Simulation summary

r2SCAN+D3(BJ) run on VW3S6Se2 (space group P3m1), at 2 GPa finished: lattice parameter along the a axis = 3.182 Å, unit-cell parameter c = 24.32 Å, D_calc = 7.421 g/cc, mean nearest-neighbour (NN) spacing = 2.404 Å, minimum distance from S to its nearest neighbors = 2.327 Å, first-shell S bond distance (max.) = 2.405 Å